Calculated properties

## vanadium monoboride (No. 62), no spin
DFT-r2SCAN results
formation energy: -0.91 eV/atom
experimental value: VB (Cmcm): formation enthalpy -138.49 kJ/mol, or -0.71768 eV/atom (298 K)

## BeMg<sub>15</sub>O<sub>16</sub>(10-11) slab (No. 160)
DFT-r2SCAN results
surface energy: 1.75 J/m2

## alpha-quartz silica
DFT-HSE06 results
theoretical band gap: 7.78 eV
experimental value: band gap 9.0 eV (quartz, approximate)

## Al<sub>9</sub>Co<sub>2</sub>Ac(21-31) slab (No. 191), no spin
DFT-r2SCAN results
surface energy: 1.44 J/m2